Simulation summary

Task: estimate the r²SCAN result for amorphous W40Ni25P25Si10 (remark: a learned potential made the glass).
Answer: harmonic heat capacity (100 K) 0.134 J/(g K), harmonic heat capacity (150 K) 0.177 J/(g K), harmonic heat capacity (200 K) 0.203 J/(g K), harmonic heat capacity (250 K) 0.218 J/(g K), harmonic heat capacity (300 K) 0.227 J/(g K) and harmonic heat capacity (400 K) 0.237 J/(g K)

Task: estimate the r2SCAN+rVV10 result for non-crystalline Ge21S79 (remark: a learned potential made the glass).
Answer: harmonic heat capacity (500 K) 0.584 J/(g K) and harmonic heat capacity (600 K) 0.593 J/(g K)

Task: estimate the r2SCAN+rVV10 result for non-crystalline 62.9SiO2–14.3La2O3–22.9TiO2 (mol%) (remark: a learned potential made the glass).
Answer: harmonic heat capacity (100 K) 0.220 J/(g K), harmonic heat capacity (150 K) 0.328 J/(g K), harmonic heat capacity (200 K) 0.413 J/(g K), harmonic heat capacity (250 K) 0.481 J/(g K), harmonic heat capacity (300 K) 0.536 J/(g K) and harmonic heat capacity (400 K) 0.616 J/(g K)

Task: estimate the r2SCAN+rVV10 result for amorphous Si61Al39 oxynitride with 17% N (remark: a learned potential made the glass).
Answer: harmonic heat capacity (500 K) 0.984 J/(g K) and harmonic heat capacity (600 K) 1.05 J/(g K)

Q: What does r2SCAN+rVV10 give for non-crystalline C57Si24B13H6 (mass density 2.002 g cm⁻³) (remark: a learned potential made the glass)?
A: The harmonic heat capacity (100 K) is 0.203 J/(g K), the harmonic heat capacity (150 K) is 0.382 J/(g K), the harmonic heat capacity (200 K) is 0.553 J/(g K), the harmonic heat capacity (250 K) is 0.706 J/(g K), the harmonic heat capacity (300 K) is 0.839 J/(g K) and the harmonic heat capacity (400 K) is 1.05 J/(g K).

Task: estimate the r2SCAN+rVV10 result for non-crystalline Si0.87Mg0.13O0.267N1.069 (remark: a learned potential made the glass).
Answer: harmonic heat capacity (500 K) 0.970 J/(g K) and harmonic heat capacity (600 K) 1.04 J/(g K)

Q: What does r2SCAN+rVV10 give for non-crystalline 58.7In2O3–41.3ZnO (mol%) (remark: a learned potential made the glass)?
A: The harmonic heat capacity (500 K) is 0.437 J/(g K) and the harmonic heat capacity (600 K) is 0.449 J/(g K).

Task: estimate the r2SCAN+rVV10 result for amorphous Ti71Bi29 oxide (remark: a learned potential made the glass).
Answer: harmonic heat capacity (500 K) 0.513 J/(g K) and harmonic heat capacity (600 K) 0.530 J/(g K)

Task: estimate the r2SCAN+rVV10 result for non-crystalline 54ZrO2–22.6La2O3–18.2Al2O3–5.1Nb2O5 (mol%) (remark: a learned potential made the glass).
Answer: harmonic heat capacity (100 K) 0.180 J/(g K), harmonic heat capacity (150 K) 0.274 J/(g K), harmonic heat capacity (200 K) 0.346 J/(g K), harmonic heat capacity (250 K) 0.400 J/(g K), harmonic heat capacity (300 K) 0.440 J/(g K) and harmonic heat capacity (400 K) 0.490 J/(g K)

Task: estimate the r²SCAN result for a-Fe71B18Mo11 (remark: a learned potential made the glass).
Answer: harmonic heat capacity (500 K) 0.452 J/(g K) and harmonic heat capacity (600 K) 0.460 J/(g K)

Q: What does r²SCAN give for non-crystalline Ni85N15 (remark: a learned potential made the glass; some cells are partly ordered)?
A: The harmonic heat capacity (100 K) is 0.242 J/(g K), the harmonic heat capacity (150 K) is 0.324 J/(g K), the harmonic heat capacity (200 K) is 0.371 J/(g K), the harmonic heat capacity (250 K) is 0.401 J/(g K), the harmonic heat capacity (300 K) is 0.421 J/(g K) and the harmonic heat capacity (400 K) is 0.444 J/(g K).

Q: What does r2SCAN+rVV10 give for non-crystalline Si0.52La0.35Al0.13O0.936N0.55 (remark: a learned potential made the glass)?
A: The harmonic heat capacity (100 K) is 0.184 J/(g K), the harmonic heat capacity (150 K) is 0.275 J/(g K), the harmonic heat capacity (200 K) is 0.350 J/(g K), the harmonic heat capacity (250 K) is 0.412 J/(g K), the harmonic heat capacity (300 K) is 0.461 J/(g K) and the harmonic heat capacity (400 K) is 0.532 J/(g K).

Task: estimate the r2SCAN+rVV10 result for non-crystalline Sb27Ge7Te66 (remark: a learned potential made the glass).
Answer: harmonic heat capacity (500 K) 0.203 J/(g K) and harmonic heat capacity (600 K) 0.203 J/(g K)

Task: estimate the r2SCAN+rVV10 result for non-crystalline 95Ta2O5–5Al2O3 (mol%) (remark: a learned potential made the glass).
Answer: harmonic heat capacity (500 K) 0.355 J/(g K) and harmonic heat capacity (600 K) 0.368 J/(g K)

Q: What does r2SCAN+rVV10 give for non-crystalline Si76N24 (mass density 2.615 g cm⁻³) (remark: a learned potential made the glass)?
A: The harmonic heat capacity (500 K) is 0.871 J/(g K) and the harmonic heat capacity (600 K) is 0.908 J/(g K).

Q: What does r²SCAN give for a-Fe82B12Co6 (remark: a learned potential made the glass)?
A: The harmonic heat capacity (100 K) is 0.234 J/(g K), the harmonic heat capacity (150 K) is 0.329 J/(g K), the harmonic heat capacity (200 K) is 0.383 J/(g K), the harmonic heat capacity (250 K) is 0.415 J/(g K), the harmonic heat capacity (300 K) is 0.435 J/(g K) and the harmonic heat capacity (400 K) is 0.458 J/(g K).

Task: estimate the r²SCAN result for amorphous Co64Fe19B17 (remark: a learned potential made the glass; some cells are partly ordered).
Answer: harmonic heat capacity (500 K) 0.472 J/(g K) and harmonic heat capacity (600 K) 0.479 J/(g K)

Q: What does r2SCAN+rVV10 give for non-crystalline Si42Ge27Se26Te5 (remark: a learned potential made the glass)?
A: The harmonic heat capacity (100 K) is 0.224 J/(g K), the harmonic heat capacity (150 K) is 0.292 J/(g K), the harmonic heat capacity (200 K) is 0.335 J/(g K), the harmonic heat capacity (250 K) is 0.362 J/(g K), the harmonic heat capacity (300 K) is 0.379 J/(g K) and the harmonic heat capacity (400 K) is 0.399 J/(g K).

Q: What does r²SCAN give for a-Fe71B22C7 (remark: a learned potential made the glass)?
A: The harmonic heat capacity (500 K) is 0.541 J/(g K) and the harmonic heat capacity (600 K) is 0.553 J/(g K).

Task: estimate the r2SCAN+rVV10 result for amorphous Si₀.₉₁B₀.₀₉OxNy (N/(N+O) = 0.71) (remark: a learned potential made the glass).
Answer: harmonic heat capacity (100 K) 0.176 J/(g K), harmonic heat capacity (150 K) 0.329 J/(g K), harmonic heat capacity (200 K) 0.472 J/(g K), harmonic heat capacity (250 K) 0.597 J/(g K), harmonic heat capacity (300 K) 0.704 J/(g K) and harmonic heat capacity (400 K) 0.867 J/(g K)

Q: What does r2SCAN+rVV10 give for non-crystalline Ge34Te35Se31 (remark: a learned potential made the glass)?
A: The harmonic heat capacity (100 K) is 0.195 J/(g K), the harmonic heat capacity (150 K) is 0.227 J/(g K), the harmonic heat capacity (200 K) is 0.242 J/(g K), the harmonic heat capacity (250 K) is 0.250 J/(g K), the harmonic heat capacity (300 K) is 0.254 J/(g K) and the harmonic heat capacity (400 K) is 0.259 J/(g K).

Q: What does r²SCAN give for a-Zr62Ti38 (remark: a learned potential made the glass; some cells are partly ordered)?
A: The harmonic heat capacity (100 K) is 0.229 J/(g K), the harmonic heat capacity (150 K) is 0.278 J/(g K), the harmonic heat capacity (200 K) is 0.300 J/(g K), the harmonic heat capacity (250 K) is 0.311 J/(g K), the harmonic heat capacity (300 K) is 0.318 J/(g K) and the harmonic heat capacity (400 K) is 0.325 J/(g K).

Task: estimate the r2SCAN+rVV10 result for non-crystalline H43Si30N17O10 (mass density 2.040 g cm⁻³) (remark: a learned potential made the glass).
Answer: harmonic heat capacity (500 K) 1.28 J/(g K) and harmonic heat capacity (600 K) 1.40 J/(g K)

Q: What does r2SCAN+rVV10 give for non-crystalline 69.3SiO2–19.6Y2O3–11.1La2O3 (mol%) (remark: a learned potential made the glass)?
A: The harmonic heat capacity (500 K) is 0.621 J/(g K) and the harmonic heat capacity (600 K) is 0.650 J/(g K).

Task: estimate the r2SCAN+rVV10 result for non-crystalline 60Ta2O5–40Nb2O5 (mol%) (remark: a learned potential made the glass).
Answer: harmonic heat capacity (500 K) 0.413 J/(g K) and harmonic heat capacity (600 K) 0.428 J/(g K)

Q: What does r2SCAN+rVV10 give for non-crystalline 52.2B2O3–21.7Li2O–26.1SiO2 (mol%) (remark: a learned potential made the glass)?
A: The harmonic heat capacity (100 K) is 0.340 J/(g K), the harmonic heat capacity (150 K) is 0.527 J/(g K), the harmonic heat capacity (200 K) is 0.692 J/(g K), the harmonic heat capacity (250 K) is 0.834 J/(g K), the harmonic heat capacity (300 K) is 0.956 J/(g K) and the harmonic heat capacity (400 K) is 1.15 J/(g K).

Task: estimate the r2SCAN+rVV10 result for non-crystalline 67.5SnO2–32.5Ga2O3 (mol%) (remark: a learned potential made the glass).
Answer: harmonic heat capacity (100 K) 0.170 J/(g K), harmonic heat capacity (150 K) 0.258 J/(g K), harmonic heat capacity (200 K) 0.326 J/(g K), harmonic heat capacity (250 K) 0.379 J/(g K), harmonic heat capacity (300 K) 0.417 J/(g K) and harmonic heat capacity (400 K) 0.468 J/(g K)

Q: What does r2SCAN+rVV10 give for non-crystalline 46.1SiO2–18.4Al2O3–13.2B2O3–22.4MgO (mol%) (remark: a learned potential made the glass)?
A: The harmonic heat capacity (500 K) is 1.04 J/(g K) and the harmonic heat capacity (600 K) is 1.11 J/(g K).

Q: What does r2SCAN+rVV10 give for non-crystalline 70.9Ga2O3–29.1ZrO2 (mol%) (remark: a learned potential made the glass)?
A: The harmonic heat capacity (100 K) is 0.198 J/(g K), the harmonic heat capacity (150 K) is 0.300 J/(g K), the harmonic heat capacity (200 K) is 0.380 J/(g K), the harmonic heat capacity (250 K) is 0.441 J/(g K), the harmonic heat capacity (300 K) is 0.486 J/(g K) and the harmonic heat capacity (400 K) is 0.544 J/(g K).

Task: estimate the r2SCAN+rVV10 result for non-crystalline 22.7In2O3–33.1MgO–23.3SnO2–20.9WO3 (mol%) (remark: a learned potential made the glass).
Answer: harmonic heat capacity (500 K) 0.463 J/(g K) and harmonic heat capacity (600 K) 0.479 J/(g K)

Task: estimate the r2SCAN+rVV10 result for amorphous Si88B12 oxide (remark: a learned potential made the glass; the cells have voids).
Answer: harmonic heat capacity (500 K) 0.989 J/(g K) and harmonic heat capacity (600 K) 1.06 J/(g K)

Task: estimate the r2SCAN+rVV10 result for non-crystalline 43.1Al2O3–46.2SiO2–10.8P2O5 (mol%) (remark: a learned potential made the glass; the cells have voids).
Answer: harmonic heat capacity (500 K) 0.986 J/(g K) and harmonic heat capacity (600 K) 1.05 J/(g K)